Simulation summary

At the r2SCAN level, Pb3CdS4 in #31 shows an average electron effective mass of 0.36 m_0.

At the LDA level, CdMnSe2 in #8 (under biaxial strain of +1.6% in the (001) plane) shows an average electron effective mass of 0.12 m_0.

At the PBEsol level, La2Y3ScSe9 in #156 shows an average electron effective mass of 0.66 m_0.

According to r2SCAN, ordered GeS0.25Te0.75 in #160 has an average electron effective mass of 0.27 m_0.

At the HSE06 level, RbLiH2Br2Cl2 in #5 shows an average electron effective mass of 0.44 m_0.

At the r2SCAN level, K2GeI6 in #87 shows an average electron effective mass of 0.34 m_0.

According to r2SCAN, Zn2MoO5 in #5 (remark: doubtful: two programs disagree under PBEsol) has an average electron effective mass of 4.34 m_0.

At the r2SCAN level, HfPt2S3Se3 in #156 shows an average electron effective mass of 0.42 m_0.

At the HSE06 level, K2CdSiTe4 in #42 (+2.25% biaxial strain in (010), no Poisson relaxation) (remark: doubtful) shows an average electron effective mass of 0.67 m_0.

According to r2SCAN, Ba2AuN in #166 has an average electron effective mass of 0.26 m_0.

According to PBEsol, MgZn3Se2Te2 in #156 has an average electron effective mass of 0.10 m_0.

According to LDA, low cristobalite (SiO2) has an average electron effective mass of 0.54 m_0. Experimentally, SiO2 (amorphous) has an electron mass of 0.5 m_e (film, tunnelling effective mass, thermally grown thin oxide, Fowler-Nordheim tunnelling).

According to HSE06, Hg2NCl in #194 has an average electron effective mass of 0.35 m_0.

According to MS-PBEl, LiLa2O3H in #71 ([100]–[010] shear strain: +4.5%) has an average electron effective mass of 0.66 m_0.

According to r2SCAN, Ca2Ga2O5 in Ima2 (-1% biaxial strain in the (001) plane) has an average electron effective mass of 0.34 m_0.

According to HSE06, Be2Mg3Se2Te3 in R3m (+1% biaxial strain in the (0001) plane) has an average electron effective mass of 0.24 m_0.

According to AM05, CsLuCl2Br2 in #160 (P = 2 GPa) (remark: doubtful) has an average electron effective mass of 1.48 m_0.

According to PBEsol, Ba3Mg2Cu2As4 in #164 (under uniaxial strain of +2% in the [11-20] direction) (remark: doubtful: the gap is so narrow that the bands may be inverted) has an average electron effective mass of 0.58 m_0.

At the r2SCAN level, Be8CoIrAl2 in #115 (under uniaxial strain of +1% in the [100] direction) (remark: doubtful) shows an average electron effective mass of 0.37 m_0.

According to r2SCAN, C10H8Cl2CuI2N2 in #2 (under uniaxial strain of +0.5% in the [100] direction) (remark: doubtful) has an average electron effective mass of 3.19 m_0.

At the GLLB-SC level, Mg2SnSiAs4 in #82 (under biaxial strain of -2% in the (100) plane) (remark: doubtful) shows an average electron effective mass of 0.48 m_0.

According to PBEsol, Cs2TlI3 in #71 has an average electron effective mass of 0.50 m_0.

At the r2SCAN+SOC level, SnHg3S4 in #215 shows an average electron effective mass of 0.31 m_0.

According to WC, Pb3ZnSe3Te in #25 (remark: doubtful: the gap is so narrow that the bands may be inverted) has an average electron effective mass of 0.43 m_0.